- alpha-cristobalite SiO2 (101) surface carrying 4.9 × 10¹⁴ single silanols/cm², band of the Zr-O stretch of OH bonded to Zr (one mode per cell) at the reacting site after the step Zr-O-H* + Hf(NMe2)4 → Zr-O-Hf(NMe2)3* + HNMe2 (earlier: ZrCl4 binds at O-H and loses Cl as HCl, then H2O replaces the grafted group's Cl with OH, releasing HCl (three times)), 1.6 nm² surface cell: r2SCAN+rVV10 (remark: the product may have lower forms; less sure, as it couples to atoms that were held) relative contribution of the named vibration to the band 53 %
- HfO2(-111) (monoclinic, hydroxylated, terminal OH 2.3/nm², bridging OH 2.3/nm²), band of the Hf-O stretch of O bonded to three Hf and Mo (mixed with the Hf-O stretch of O bonded to Hf and Mo; Mo-O stretch of O bonded to three Hf and Mo; one mode per cell) at the reacting site before the step O-H* + O-MoO2Cl* → (O)2MoO2* + HCl (earlier: MoO2Cl2 binds at O-H and loses Cl as HCl), 1.3 nm² surface cell: r2SCAN+rVV10 (remark: other bonds also changed, which the equation doesn't show; less sure, as it couples to atoms that were held) relative contribution of the named vibration to the band 36 %
- (0001)-oriented β-Si3N4 with 6.0 NH2 and 6.0 NH surface species per nm², band of the Ru-C stretch of CH bonded to two C and Ru (2 modes per cell) at the reacting site after the step N-H* + RuCp2 → N-Ru(C5H5)* + CpH, 1.5 nm² surface cell: r2SCAN+rVV10 (remark: the product may have lower forms; less sure, as it couples to atoms that were held) relative contribution of the named vibration to the band 68 %
- chlorinated α-Al2O3(0001), with 5.1 terminal Cl and 5.1 bridging OH per nm², band of the bend of OH bonded to three Al (mixed with the antisymmetric Al-O stretch of OH bonded to three Al; the lower in wavenumber of 2 such; 7 modes per cell), 1.4 nm² cell: r2SCAN+rVV10 (remark: less sure, as it couples to atoms that were held) relative contribution of the named vibration to the band 77 %
- a-InGaZnO4 with 6.9 surface OH sites per nm², band of the rock of CH3 bonded to Ga (mixed with the Ga-O stretch of OH bonded to Ga; the lower in wavenumber of 2 such; 2 modes per cell) at the reacting site before the step O-GaMe2* + H2O → O-GaMe(OH)* + CH4 (earlier: GaMe3 binds at O-H and loses Me as CH4), 1.2 nm² surface cell: r2SCAN+rVV10 (remark: one small patch, and a learned potential made the glass) relative contribution of the named vibration to the band 74 %
- bare Mo(110), band of the antisymmetric stretch of H bonded to Mo and Si (mixed with the symmetric stretch of H bonded to Mo and Si; 2 modes per cell) at the reacting site after the step SiH2Cl2 → SiH2Cl* + Cl*, 1.1 nm² cell: r2SCAN+rVV10 (remark: the product may have lower forms) relative contribution of the named vibration to the band 70 %
- AlN(10-10), with one NH2 on each top Al and one H on each top N, band of the wag of NH2 bonded to Al (mixed with the rock of NH2 bonded to Al; the higher in wavenumber of 2 such; one mode per cell) at the reacting site after the step N-H* + HfCl4 → N-HfCl3* + HCl, 0.9 nm² cell: r2SCAN+rVV10 (remark: noisy force constants; the product may have lower forms) relative contribution of the named vibration to the band 60 %
- clean Al(111), band of the torsion of CH3 bonded to N (3 modes per cell) at the reacting site after the step Hf(NMe2)4 → Hf(NMe2)3* + NMe2*, 1.1 nm² surface cell: r2SCAN+rVV10 (remark: the product may have lower forms) relative contribution of the named vibration to the band 56 %